First-principles data

- magnesium-doped GaAs with a dopant concentration of 10^16.5 cm⁻³, grown at 800 °C and anion share 0.05: VASP (PBEsol with hybrid band edges) log10 of the holes per cm³ 16.61, log10 of the compensating charge per cm³ 12.45, supersaturation -0.714 eV
- GaAs grown in a hydrogen ambient (10^−1 bar, 600 °C, anion share 0.5) with Zn at a doping level of 10^15.4 cm⁻³ and given a post-growth anneal at 450 °C: VASP (PBEsol) log10 of the holes per cm³ 16.42, acceptor level 0.0212 eV, supersaturation -1.29 eV
- thallium-doped SnS with a dopant concentration of 10^18.8 cm⁻³, grown at 300 °C and anion share 0.7: VASP (PBEsol with hybrid band edges) log10 of the holes per cm³ 18.80, acceptor level 0.00175 eV, log10 of the compensating charge per cm³ 12.07, log10 of the solubility per cm³ 19.80, supersaturation -0.251 eV
- CuGaO₂ containing 10^20.48 Mg atoms/cm³, grown at 800 °C, anion richness 0.75 (0 = anion-poor, 1 = anion-rich) and copper share 0.5: our DFT code (r2SCAN) log10 of the holes per cm³ 19.46, log10 of the compensating charge per cm³ 13.86
- zinc-doped GaSb with a dopant concentration of 10^19.95 cm⁻³, grown at 700 °C and anion share 0: our DFT code (r2SCAN) log10 of the holes per cm³ 20.01, acceptor level 0.0106 eV, log10 of the compensating charge per cm³ 13.52, supersaturation -0.264 eV
- lithium-doped CuI containing 20 mol% CuBr, with a dopant concentration of 10^16.5 cm⁻³, grown at 240 °C and anion share 0.81: VASP (PBEsol with hybrid band edges) log10 of the holes per cm³ 18.59, acceptor level 0.167 eV, log10 of the compensating charge per cm³ 17.35
- CuGaSe₂ containing 10^18.8 Be atoms/cm³, grown at 650 °C, anion richness 1 (0 = anion-poor, 1 = anion-rich) and copper share 0.75: VASP (PBEsol with hybrid band edges) log10 of the holes per cm³ 17.71, log10 of the compensating charge per cm³ 20.23, supersaturation -0.354 eV
- BAs, doped with 10^19.3 cm⁻³ Be, grown at 750 °C with anion share 1 and 10^−2 bar of hydrogen, annealed at 750 °C: HSE (25% exact exchange, 33% in cubic BN) defect energies in mass action log10 of the holes per cm³ 19.30, supersaturation 0.326 eV
- zinc-doped AlSb with a dopant concentration of 10^19.85 cm⁻³, grown at 700 °C and anion share 0.75: our DFT code (r2SCAN) log10 of the holes per cm³ 19.85, log10 of the solubility per cm³ 20.50, supersaturation -0.328 eV
- zinc-doped CuI with a dopant concentration of 10^16 cm⁻³, grown at 225 °C and anion share 0.7: VASP (PBEsol with hybrid band edges) log10 of the holes per cm³ 18.65
- beryllium-doped GaAs with a dopant concentration of 10^18.1 cm⁻³, grown at 600 °C and anion share 0.5: our DFT code (r2SCAN) log10 of the holes per cm³ 18.08, supersaturation -0.859 eV
- WS₂ grown in a hydrogen ambient (10^−3.5 bar, 600 °C, anion share 0.6) with Nb at a doping level of 10^20.65 cm⁻³ and given a post-growth anneal at 600 °C: our DFT code (r2SCAN) (remark: hydrogen from H2 or its compound with the anion, whichever gives it the lower chemical potential) log10 of the holes per cm³ 20.65, acceptor level 0.110 eV, log10 of the solubility per cm³ 20.33, supersaturation 0.172 eV
- GaP grown in a hydrogen ambient (10^−2 bar, 900 °C, anion share 0.3) with Zn at a doping level of 10^17.2 cm⁻³ and given a post-growth anneal at 500 °C: our DFT code (r2SCAN) log10 of the holes per cm³ 17.16, acceptor level 0.0431 eV, supersaturation -1.22 eV
- InAs, doped with 10^20.65 cm⁻³ Zn, grown at 900 °C with anion share 0.7: VASP (PBEsol with hybrid band edges) log10 of the holes per cm³ 19.58, log10 of the compensating charge per cm³ 20.23, log10 of the solubility per cm³ 21.00, supersaturation -0.0562 eV
- beryllium-doped GaSb with a dopant concentration of 10^20.7 cm⁻³, grown at 700 °C and anion share 0.79: HSE (33% exact exchange) defect energies in mass action log10 of the holes per cm³ 20.60, log10 of the solubility per cm³ 20.19, supersaturation 0.310 eV
- arsenic-doped WSe₂ with a dopant concentration of 10^20.25 cm⁻³, grown at 1000 °C and anion share 0.15: VASP (PBEsol with hybrid band edges) log10 of the holes per cm³ 19.17, acceptor level 0.189 eV, log10 of the compensating charge per cm³ 13.06, supersaturation 0.260 eV